Calculated properties

1. Sr2PdAuZn2 (Pmc21): DFT-PBEsol volume 22.2 Å^3/atom
2. ZrTa5Nb4 (P4/mmm): PET-MAD-S 1.6 (machine-learned potential) volume 18.7 Å^3/atom
3. Ta6Ag3Au (Amm2): SevenNet-l3i5 (machine-learned potential) volume 18.3 Å^3/atom
4. BeCdSe2 (Pna21): DFT (r2SCAN) volume 22.2 Å^3/atom